Calculated properties

According to r2SCAN meta-GGA, Br on O's site in alpha-TeO2 (P41212) (remark: this charge state isn't settled) has a nearest-neighbor Br-Te distance (charge state +1) of 2.60 Å, a magnitude of the Br displacement from its lattice site for defect charge +1 of 0.30 Å, a nearest-neighbor Br-Te distance (charge state -1) of 2.62 Å, a magnitude of the Br displacement from its lattice site for defect charge -1 of 0.31 Å, a nearest-neighbor Br-O distance (charge state -3) of 2.82 Å and a magnitude of the Br displacement from its lattice site for defect charge -3 of 0.40 Å.